First-principles data

Task: estimate the r²SCAN result for Y2CuAu3Ge4 (P-4m2).
Answer: ε″ (interband, 0.5 eV) 49, ε″ (interband, 0.75 eV) 32, ε″ (interband, 1 eV) 23, ε″ (interband, 1.25 eV) 32, ε″ (interband, 1.5 eV) 32 and ε″ (interband, 2 eV) 23

Q: What does r²SCAN give for Y₂RhPt₃Ge₄ (#115)?
A: The ε″ (interband, 0.5 eV) is 40, the ε″ (interband, 0.75 eV) is 26, the ε″ (interband, 1 eV) is 24, the ε″ (interband, 1.25 eV) is 21, the ε″ (interband, 1.5 eV) is 21 and the ε″ (interband, 2 eV) is 16.